First-principles data

* monoclinic ordered Cd0.75Hg0.25Se0.5S0.25Te0.25 (space group Cm): r²SCAN (remark: without LO-TO splitting) highest-frequency Γ mode without LO–TO splitting 250 cm-1